DFT results

Formula; System; Method; Remark; Result
Mo(110), with half a layer of O in threefold hollows (2×1); reaction H2S → SH* + H* (dissociative adsorption), 1.12 nm² cell; r2SCAN+rVV10; -; "Bader charge of the reacting Mo atom at the transition state 0.71 e; Bader charge of the reacting O atom at the transition state -1.14 e; Bader charge of the reacting S atom at the transition state -0.30 e; Bader charge of the reacting H atom at the transition state 0.36 e"
amorphous MoO3 with 4.1 OH per nm² (a model of molybdenum's native oxide); reaction H2 → H* + H*, 1.46 nm² cell; r2SCAN+rVV10; one patch of a glass that a learned potential made; "Bader charge of the reacting Mo atom at the transition state 2.62 e; Bader charge of the reacting O atom at the transition state -1.01 e"